First-principles data

HSEsol run on Ti3SnS8, sheet, on the lattice of Zr3SnS8 finished: calculated lowest direct bandgap = 0.507 eV